First-principles data

Task: estimate the MS2 result for TiV2 (Fd-3m).
Answer: N(E) within ~0.2 eV of EF 2.709 states/eV per atom

Task: estimate the LDA result for FeMnNiPt (Cmmm) (remark: doubtful).
Answer: N(E) within ~0.2 eV of EF 1.272 states/eV per atom

Task: estimate the PBEsol result for NiRh (R-3m).
Answer: N(E) within ~0.2 eV of EF 1.752 states/eV per atom, average electron speed at the Fermi level 3.162 10⁵ m/s, near-EF spin polarization -20.29 % and highest spin moment of any atom 0.704 Bohr magnetons

Q: What does PBE give for FeNiPdPt (Pmmm)?
A: The N(E) within ~0.2 eV of EF is 0.870 states/eV per atom, the average electron speed at the Fermi level is 2.972 10⁵ m/s, the near-EF spin polarization is -58.76 % and the highest spin moment of any atom is 3.185 Bohr magnetons.

Task: estimate the PW91 result for MnCoNi6 (P4/mmm).
Answer: N(E) within ~0.2 eV of EF 1.146 states/eV per atom, near-EF spin polarization -61.15 % and highest spin moment of any atom 3.194 Bohr magnetons

Q: What does PBE+D3 give for GeHg2O5Sn (P3m1)?
A: The N(E) within ~0.2 eV of EF is 0.155 states/eV per atom.

Task: estimate the PBEsol result for CuRu (P-6m2).
Answer: N(E) within ~0.2 eV of EF 1.240 states/eV per atom, average electron speed at the Fermi level 3.685 10⁵ m/s, ħω_p (directional average) 7.307 eV, intraband plasma frequency ωp (E ∥ ab) 7.919 eV, c-axis unscreened plasma energy 5.895 eV and ⟨ρλ⟩ (orientational average) 4.587 10⁻¹⁶ Ω m²

Task: estimate the PBEsol result for W4Mo3 (Fmm2) (+1% uniaxial strain along [010]).
Answer: N(E) within ~0.2 eV of EF 0.511 states/eV per atom, elastic strain energy 1.687 meV per atom and applied uniaxial stress (σ > 0 for tension) 3.693 GPa

Q: What does r2SCAN give for C4Hf2NbTi (C2/m) (+0.8% isotropic strain within the (100) plane)?
A: The N(E) within ~0.2 eV of EF is 0.214 states/eV per atom, the elastic strain energy is 2.722 meV per atom and the mean in-plane normal stress in the tension-positive convention is 4.623 GPa.

Q: What does vdW-DF2 give for tetragonal H2Ti (+1.6% isotropic strain within the (001) plane)?
A: The N(E) within ~0.2 eV of EF is 0.443 states/eV per atom, the average electron speed at the Fermi level is 2.304 10⁵ m/s, the elastic strain energy is 0.904 meV per atom and the mean in-plane normal stress in the tension-positive convention is 2.326 GPa.

Task: estimate the LDA result for AgCuS (P4/nmm) (remark: doubtful).
Answer: N(E) within ~0.2 eV of EF 0.085 states/eV per atom

Task: estimate the revPBE result for Fe2LaSi2 (I4/mmm) (cell parameters taken from LaRu2Si2).
Answer: N(E) within ~0.2 eV of EF 0.654 states/eV per atom